Calculated properties

Task: estimate the harmonic transition-state theory on r2SCAN+rVV10//rev-vdW-DF2 result for the reaction Al(N(CH3)2)* + H* → Al* + HN(CH3)2* on Al/Cu-terminated η2-CuAl(001) (axes b < c < a) (remark: the same calculation in rev-vdW-DF2 missed its lab check on barriers; the saddle is only one stage's, and another may be higher; a lower path, on which other bonds change too, may exist; DFT didn't follow the whole path).
Answer: log10 of the forward rate constant in s⁻¹ (200 °C, per site at unit coverages) -3.6, log10 of the forward rate constant in s⁻¹ (300 °C, per site at unit coverages) -0.5, log10 of the forward rate constant in s⁻¹ (400 °C, per site at unit coverages) 1.7 and log10 of the backward rate constant in s⁻¹ (300 °C, per site at unit coverages) 2.9

Q: What does LDA give for Hf<sub>0.5</sub>Zr<sub>0.5</sub>O<sub>2</sub>:Eu (Pca2₁, 6.25% cation-site substitution, 1.56% of O sites vacant for charge balance) (stress-free, one quasi-random Hf15Zr15Eu2O63 cell, uniform polarization reversal with oxygen crossing the cation planes, through Pbcm) (remark: not checked against measurements)?
A: The switching barrier is 140.7 meV per formula unit, the energy of the reversed state relative to the start, with the dopants left in place is 3.6 meV per formula unit and the spontaneous polarization (half the charge switched along c) is 66.0 μC/cm².

Q: What does RPBE-D3//r2SCAN+rVV10 give for SiMe4 adsorbed on aminated monoclinic HfO2(001), with 3.8 bridging NH2 and 3.8 bridging OH per nm² (coverage 0.95 per nm², intact) (remark: not checked against measurements; the surface is metastable, as it has a lower form)?
A: The adsorption energy (negative if bound) is -0.53 eV.

Task: estimate the r2SCAN+rVV10 on r2SCAN geometries result for one impact of a neutral 5 eV O atom on monolayer of MoS2 (incident along the normal, aimed at a point 0.1 Å from the highest Mo atom, on a line that passes 1.77 Å from S at the top and 1.80 Å from S at the top, slab at 0 K) (remark: not checked against measurements; one trajectory, not a mean).
Answer: lasting energy change (of the relaxed slab holding the O and whatever left it, at rest, over the untouched slab and the free projectile) -3.35 eV